First-principles data

DFT-PBEsol gives the $\mathrm{La_{Sr}}$ defect (next to 6 As and 6 Cu) in Sr$_{3}$Cu$_{2}$Fe$_{2}$As$_{4}$ in P$\bar{3}$m1 (on 1 of 9 sublattice sites) a N(E) within ~0.4 eV of E$_{F}$ of 0.581 states/eV per atom, an electron spin polarization in an energy window around E$_{F}$ of -36.25 %, a total spin moment m$_{s}$ of the cell of 13.35 Bohr magnetons and a largest local spin magnetic moment μ$_{spin}$ of 2.136 Bohr magnetons. DFT-r2SCAN predicts that Pt2CoNi3Cu6 in Cm has a N(E) within ~0.4 eV of E$_{F}$ of 0.717 states/eV per atom, an electron spin polarization in an energy window around E$_{F}$ of -44.73 %, a largest local spin magnetic moment μ$_{spin}$ of 2.087 Bohr magnetons and an energy of mixing ΔE$_{mix}$ (reference states: PtNi$_{2}$Cu$_{3}$ and PtCo$_{2}$Cu$_{3}$, both in space group Amm2) of 2.135 meV per atom. DFT (LDA) predicts that the $\mathrm{Mo_{Ta}}$ defect in Ta$_{2}$WN$_{3}$ in P31m (on 1 of 12 sublattice sites) (remark: doubtful: the cells may differ in a second way, such as a distortion that only some of them made, so their differences needn't come from the stated change) has a N(E) within ~0.4 eV of E$_{F}$ of 0.427 states/eV per atom. DFT-r2SCAN predicts that a neutral Ta-on-Mo antisite in Ta3Mo in I4/mmm (32-atom cell) has a N(E) within ~0.4 eV of E$_{F}$ of 1.062 states/eV per atom. SOGGA predicts that monoclinic DyCu₄Al₈ in C2/m has a N(E) within ~0.4 eV of E$_{F}$ of 0.602 states/eV per atom, an electron spin polarization in an energy window around E$_{F}$ of -58.46 % and a largest local spin magnetic moment μ$_{spin}$ of 4.586 Bohr magnetons. WC gives the neutral $\mathrm{V_{Bi}}$ defect in Ca$_{4}$Bi$_{2}$Sb in I$\bar{4}$2d (28-atom supercell) a N(E) within ~0.4 eV of E$_{F}$ of 0.373 states/eV per atom. DFT-r2SCAN predicts that the $\mathrm{Hg_{Al}}$ defect in YCu$_{2}$Al$_{3}$ in P6/mmm (on 1 of 18 sublattice sites) has a N(E) within ~0.4 eV of E$_{F}$ of 0.245 states/eV per atom. DFT-HSE06 predicts that the $\mathrm{As_{Si}}$ defect (next to 4 C) in Si$_{2}$C in I$\bar{4}$m2 (on 1 of 20 sublattice sites) has a N(E) within ~0.4 eV of E$_{F}$ of 0.110 states/eV per atom.